First-principles data

With HSE, we obtain for Sn<sub>4</sub>Se<sub>3</sub>SC<sub>4</sub>N<sub>4</sub>F<sub>4</sub> (No. 6) (+0.75% biaxial strain in the (001) plane) a theoretical band gap of 3.30 eV.
With r²SCAN, we obtain for Mg3MoN4 (C2/m) a theoretical band gap of 1.96 eV.
Calculations on Ca<sub>2</sub>TiO<sub>4</sub> (calcium titanium oxide) (No. 91) with HSE yield a theoretical band gap of 4.95 eV.
Calculations on the Fe-Tl-Sn compound Fe<sub>6</sub>TlSn (No. 123) (spins ferromagnetic) with BEEF-vdW yield a theoretical band gap of 0.00 eV.